DFT results

crystal, case, functional, remark, "F binding energy at fixed charge state q = +1 (free-atom reference, positive = bound) [eV]", "E_bind of F (isolated-atom reference, positive = stable against loss of the atom), E_F at the amorphous InGaZnO4 CBM [eV]"
oxygen vacancy with incorporated fluorine near the interface between amorphous SiO2 and the amorphous InGaZnO4 beneath it, 3.1 Å into the amorphous InGaZnO4 from interface 2, HSE06 hybrid DFT, one site in one model; not checked against measurements, 5.48, 5.12